1. gaseous FeH, name: iron monohydride: binary-encounter-Bethe (BEB) theory on Hartree-Fock orbitals with an ωB97M-V threshold (remark: not checked against measurements; Hartree-Fock's electronic state may differ from DFT's) electron-impact ionization rate constant (Maxwellian EEDF, T_e = 2 eV) 5.5e-16 m³/s, electron-impact ionization rate constant (Maxwellian EEDF, T_e = 3 eV) 2.8e-15 m³/s, electron-impact ionization rate constant (Maxwellian EEDF, T_e = 5 eV) 1.2e-14 m³/s, electron-impact ionization rate constant (Maxwellian EEDF, T_e = 10 eV) 4.4e-14 m³/s
2. amorphous In-Ga-Zn oxide (In:Ga:Zn = 4:2:3), O atom (bonded to 1 In and 2 Zn; to 1 In, 1 Ga and 2 Zn without the defect; 2.80 Å from the defect) at an O vacancy holding one H (charge +1; as H on metal; the missing O was bonded to 1 In, 1 Ga and 1 Zn; nearest metals Ga at 1.9 Å, Zn at 2.3 Å, In at 2.6 Å, Zn at 3.0 Å and In at 3.5 Å): LAK on r2SCAN geometries (remark: such values missed their lab check; a learned potential made the glass) ¹⁷O quadrupolar coupling constant C_Q 3.36 MHz
3. aqueous deprotonation with ligand loss [Cu(CH2N5)(H2O)5]⁺ → [Cu(CH2N5)(OH)(H2O)3] + H2O + H⁺, ligand, in any protonation state: 5-aminotetrazolate: ωB97M-V/C-PCM//B3LYP-D4 with no outer waters and a literature proton hydration energy (remark: the same calculation in ωB97M-V/SMD missed its lab check) negative base-10 logarithm of the acid dissociation constant at 25 °C 5.3
4. initially bare NiAl(110), after adsorbing 17.3 Cl per nm², removal of one surface atom as NiCl2(g), 0.92 nm² cell: RPBE//r2SCAN+rVV10 (remark: not checked against measurements; a rebuilt layer, which a real surface needn't reach; an upper bound) removal energy at the easiest site found, with any ligands taken from the surface 1.19 eV
5. hexagonal Hf (P63/mmc, No. 194), (0001) I1 intrinsic stacking fault, 3% out-of-plane tensile strain, with work against the resulting constant stress counted in the energy: r²SCAN (remark: not checked against measurements) fault energy per unit area 166 mJ/m²
6. CN(ads) on Ru(0001), A = 1.02 nm²: r2SCAN+rVV10//rev-vdW-DF2 E_f/adsorbate (mean) at 1.0 per nm², gas references CH4, NH3 and H2 1.82 eV, E_f/adsorbate (mean) at 2.0 per nm², gas references CH4, NH3 and H2 1.83 eV, E_f/adsorbate (mean) at 3.9 per nm², gas references CH4, NH3 and H2 1.88 eV, E_f/adsorbate (mean) at 4.9 per nm², gas references CH4, NH3 and H2 1.99 eV, E_f/adsorbate (mean) at 6.9 per nm², gas references CH4, NH3 and H2 2.19 eV, E_f/adsorbate (mean) at 7.9 per nm², gas references CH4, NH3 and H2 2.29 eV
7. monoclinic HfO2, complex of hydrogen in an interstitial position and an oxygen interstitial (H_i–O_i), charge 0, spin 1/2, about C1 symmetry, nucleus: Hf with 8 O at 2.04 to 2.30 Å, 2.18 Å from the atom with the most spin: PBEsol on HSE06 geometries (remark: this charge is never the stable one; the isotropic part lacks core polarization) ¹⁷⁷Hf isotropic hyperfine parameter a_iso -18.2 MHz, axial part (A∥ − A_iso)/2 of the ¹⁷⁷Hf hyperfine tensor -0.74 MHz
8. gaseous SiMe3(SMe), name: (methanethiolato)trimethylsilane: ωB97M-V//ωB97X-D3(BJ) energy change on structural relaxation of the cation after vertical ionization -0.29 eV
9. scandium interstitial in amorphous Si3N4, cell average, taking the minimum-energy configuration from each cell: r2SCAN+rVV10 on r2SCAN geometries (remark: not checked against measurements; a learned potential made the glass; the guest binds to a flaw of the glass in some cells; charge or spin leaves the guest in some cells) (+/0) charge transition level above the VBM 2.24 eV
10. anosovite-type Ta3N5, titanium in an interstitial position (Ti_i): r2SCAN with HSE06 band edges (remark: a lower state may be missing; less sure for a partly filled d or f shell; a charge may not be stable) (4+/3+) charge transition level above the VBM 1.51 eV, (4+/3+) charge transition level below the CBM 0.76 eV, (3+/2+) charge transition level above the VBM 1.66 eV, (3+/2+) charge transition level below the CBM 0.61 eV, (2+/+) charge transition level above the VBM 2.18 eV, (2+/+) charge transition level below the CBM 0.09 eV
11. O3 adsorbed on bare Ir(111), coverage 0.98 per nm², intact: r2SCAN+rVV10 (remark: at best metastable, as a reacted form is lower in r2SCAN+rVV10) shortest O(adsorbate)-Ir(surface) bond length 1.98 Å, largest change in O-O bond length on adsorption 0.194 Å
12. Be-doped polar orthorhombic ZrO2 (Pca2₁) with Be on 3.12% of cation sites and charge-compensating vacancies on 1.56% of O sites, (001) layer strained biaxially by -2%, random alloy modelled by a single Zr31BeO63 SQS, no domain walls, long axis as 1 and polarization direction as 3, fluorite taken as the nonpolar reference: GGA-PBEsol (remark: not checked against measurements; functionals disagree widely) d33,f along the film normal -3.25 pm/V